DFT results

ZnW$_2$C in #166; HSEsol+SOC; average DOS within approximately ±0.2 eV of the Fermi level: 0.328 states/eV per atom; average Fermi velocity: 4.250 10⁵ m/s